Sc2PtGa3 [Fmmm] by DFT (r2SCAN) → PDOS(EF) of scandium 3d orbitals per eV per atom of Sc 0.76, PDOS(EF) of platinum 5d orbitals per eV per atom of Pt 0.23, PDOS(EF) of gallium 4s orbitals per eV per atom of Ga 0.011, PDOS(EF) of gallium 4p orbitals per eV per atom of Ga 0.25
triclinic Br6HgPaTl2 [P1] by r²SCAN+rVV10 → separation of the two highest valence bands in the VBM spin channel 1.52 eV, energy offset to the valence-band maximum of the other spin channel 1.55 eV
tetragonal Ag3CaSn4Sr2 [P-4m2], 119Sn nuclear gamma resonance (NGR) spectrum by DFT (r2SCAN) → mean isomer shift δ with respect to CaSnO3 or SnO2 2.11 mm/s
trigonal AtMgNaNiO6 [P312] by r²SCAN+U → mean Ni spin moment together with the spin it induces in its surroundings 2 μ_B